w-ZnO with 2.08% Ti and 2.08% compensating vacancies on the cation sublattice, stress-free, one quasi-random Zn46TiO48 cell / r²SCAN (remark: the same calculation in r2SCAN+rVV10 missed its lab check) / basal-plane high-frequency permittivity ε∞,11, 3 ∥ c 4.27 / out-of-plane optical dielectric constant (parallel to c) 4.34
gas-phase dissociative electron attachment e⁻ + ZrCp(NMe2)2 → Zr(NMe2)2⁻ + Cp / ωB97M-V//ωB97X-D3(BJ) (remark: not checked against measurements) / Eth (thermochemical, 0 K) 4.14 eV
Si(100)-(2×1) with one H on each dimer atom and adsorbed SiH3Cl, coverage 0.85 per nm², intact / RPBE-D3//r²SCAN+rVV10 (remark: not checked against measurements) / binding energy to the surface (negative if bound) -0.24 eV
amorphous Ga2O3 (a-Ga2O3), Ga atom (neighbours O at 1.80, 1.84 and 1.90 Å; nearest metal Ga at 2.61 Å; 3.78 Å from the defect) at an O vacancy holding one H (charge 0; as H on metal; the missing O was bonded to 3 Ga; nearest metals Ga at 1.7 Å, Ga at 1.8 Å, Ga at 2.4 Å, Ga at 3.0 Å and Ga at 3.2 Å) / LAK on r²SCAN geometries (remark: not checked against measurements; a learned potential made the glass; the isotropic part lacks core polarization; this form is never the stable one in HSE06) / ⁶⁹Ga isotropic hyperfine coupling constant 1149 MHz / principal ⁶⁹Ga hyperfine coupling constant of smallest magnitude 1082 MHz / ⁶⁹Ga hyperfine tensor eigenvalue of second-largest magnitude 1089 MHz / ⁶⁹Ga hyperfine principal value (largest in magnitude) 1277 MHz
Ir(111) surface with a 1/4 ML (2×2) oxygen overlayer in fcc hollow sites, surface Ir atom (bonded to 9 Ir, and to Br of the adsorbate; 1.2 Å below the adsorbate-free surface's top heavy atom) beside intact adsorbed HBr, coverage 0.98 per nm² / r²SCAN ΔSCF on r²SCAN+rVV10 geometries (remark: at best metastable, as a reacted form is lower) / Ir 4f7/2 BE (vs. EF, one-point calibration to experiment) 60.35 eV / ΔBE(Ir 4f7/2) vs. the substrate peak -0.46 eV / Ir 4f7/2 BE shift from the substrate line (initial-state part only) -0.50 eV / Ir 4f7/2 final-state shift vs. the substrate line 0.04 eV
the aqueous cleavage of the Si-O bond of Si(OH)3-OSiH3 (a cluster model of SiO2) by NH2OH (by its O), 3 further explicit waters, etchant at 1 mol/L, associative path / ωB97M-V/SMD//B3LYP-D4 (remark: this method missed its lab check) / gas-phase ΔEel part of the activation Gibbs energy at 25 °C -10.7 kJ/mol / implicit solvation contribution to the free energy barrier at 25 °C 26.8 kJ/mol / zero-point correction to the Gibbs free energy barrier at 25 °C 12.2 kJ/mol / thermal enthalpy component of the free energy barrier at 25 °C -4.1 kJ/mol / −TΔS‡ at 25 °C 62.6 kJ/mol
CHCC adsorbed on Si-terminated ZrSi2(021) (axes c < a < b) / r²SCAN+rVV10//rev-vdW-DF2 (remark: the same calculation in rev-vdW-DF2 missed its lab check) / E_f (vs. CH4(g), H2(g)) 4.11 eV
interstitial O in amorphous In-Zn oxide (In:Zn = 1:1) / HSE06 (relaxed in HSE06) (remark: a learned potential made the glass; not checked against measurements, and a related check on crystals missed) / site-to-site standard deviation of the -1/-2 thermodynamic transition level 0.20 eV / standard deviation of ε(-1/-2) − E_VBM across sites 0.18 eV